Crystal, Space group, System, Functional, Remark, Result
Pd2Y3Si3 (001), No. 63, Y termination above Pd, r2SCAN, -, work function 2.68 eV
B-vanadium pentoxide (111), No. 15, O termination above O and O, r2SCAN, -, tensile surface stress averaged over directions 0.3 N/m
Zn3TeS2, No. 9, Te-site N, r2SCAN with HSE06 band edges, -, transition level above valence band (0/-1) 0.07 eV; transition level below conduction band (0/-1) 2.50 eV
AlGaS3, No. 36, -, r2SCAN+rVV10, -, formation energy -1.03 eV/atom
MgGeP2O8 (11-2), No. 12, "2 O termination above PO2, from the bulk band edges", HSE06, -, ionization potential 9.11 eV
Fe3Ge2 (01-12), No. 166, Fe termination above Ge, r2SCAN, -, tensile surface stress averaged over directions 0.7 N/m
Cd2SnSiP4, I-4, O on P's site, r2SCAN with HSE06 band edges, further charges may be stable, transition level above valence band (+1/-1) 0.96 eV; transition level below conduction band (+1/-1) 0.99 eV
Bi4GeSe7, No. 164, "Se vacancy, 2d (1/3, 2/3, z) with z = 0.65", HSE06, "By its imaginary polar vibration the perfect crystal would distort at 0 K, and these numbers are for the undistorted form", transition level above valence band (+2/0) 0.67 eV; transition level below conduction band (+2/0) 0.19 eV